Within PET-OMat-S (machine-learned potential), Nb$_2$TiCN$_2$ (I4/mmm) is found to have an incompressibility of 258 GPa. Within optB86b-vdW, wurtzite CdS (P63mc) (-2.25% uniaxial strain along [1-100]) is found to have a total energy per atom referenced to zero strain of 1.854 meV atom⁻¹ and an axial stress under uniaxial loading (tensile positive) of -0.932 GPa.